According to PBE, C15 HfZn₂ has a net spin moment of 0.25 Bohr magnetons per atom.
At the rev-vdW-DF2 level, Ni₂Mo₃O₈ in P6₃mc (remark: in its own antiferromagnetic order) shows a net spin moment of 0.00 Bohr magnetons per atom.
At the revPBE+D3 level, Pb₂(VO)₃(SeO₃)₅ in Pnma (remark: D3 may have made this false; in its own antiferromagnetic order) shows a net spin moment of 0.00 Bohr magnetons per atom.
Measurements on Fe3P (I-4) find a saturation moment per atom of 1.35 μB. At the r²SCAN+rVV10 level, schreibersite (triiron phosphide) shows a net spin moment of 1.73 Bohr magnetons per atom.